According to LDA, a neutral Hf-site vacancy (VHf) in Hf3Ta2Ga3 [P-31m, No. 162] (48-atom cell, chemical potentials of the pure elements) (remark: doubtful: it includes the strain energy of another functional's geometry) has a defect formation energy of 4.37 eV. At the PBEsol level, a neutral Y-site vacancy (VY) in YSc2N3 [P-3m1, No. 164] (24-atom cell, chemical potentials of the pure elements) shows a defect formation energy of 8.71 eV. At the LDA level, a neutral Sc-on-Zr antisite in Sc2ZrZn [P4/mmm] (32-atom cell, from the pure elements) (remark: doubtful: it includes the strain energy of another functional's geometry) shows a defect formation energy of 0.05 eV. At the optB88-vdW level, neutral interstitial Nb (Nb_i) in YNb2Ru3 [P4/mmm, No. 123] (24-atom cell, chemical potentials of the pure elements) (remark: doubtful: it includes the strain energy of another functional's geometry) shows a defect formation energy of 5.58 eV. At the TM level, a neutral Al-site vacancy (VAl) in In3AlAs2Sb2 [Pmm2, No. 25] (32-atom cell, chemical potentials of the pure elements) (remark: doubtful: it includes the strain energy of another functional's geometry) shows a defect formation energy of 2.50 eV. At the PBEsol level, a neutral H interstitial (H_i) in CdZn7S7Se [Pm, No. 6] (32-atom cell, chemical potentials of the pure elements) shows a defect formation energy of 1.99 eV. At the PBEsol level, a neutral Ge-site vacancy (VGe) (site 3 of 10) in SnGe10Si [P3m1, No. 156] (48-atom cell, chemical potentials of the pure elements) (remark: doubtful) shows a defect formation energy of 2.01 eV. At the HSE06 level, a neutral P-site vacancy (VP) in CaAg4P2 [Cmmm, No. 65] (35-atom cell, chemical potentials of the pure elements) (remark: doubtful: it includes the strain energy of another functional's geometry) shows a defect formation energy of 0.21 eV. At the SevenNet-0 (machine-learned potential) level, a neutral Fe-site vacancy (VFe) in Y3Fe2Co6Ni [C2/m, No. 12] (36-atom cell, chemical potentials of the pure elements) shows a defect formation energy of 1.08 eV. At the PET-OMAD-S (machine-learned potential) level, a neutral Li interstitial in MgPb2SnTe4 [P2/m] (32-atom cell, from the pure elements) shows a defect formation energy of -0.67 eV. At the r2SCAN level, a neutral Y-site vacancy (VY) (next to 2 As, 1 Au and 3 Se) in Y4AuAsSe2 [P2/m, No. 10] (32-atom cell, chemical potentials of the pure elements) shows a defect formation energy of 2.87 eV. According to HSE06, a neutral In-site vacancy (VIn) in ScIn2AlN4 [Amm2, No. 38] (32-atom cell, chemical potentials of the pure elements) (remark: doubtful: it includes the strain energy of another functional's geometry) has a defect formation energy of 6.15 eV.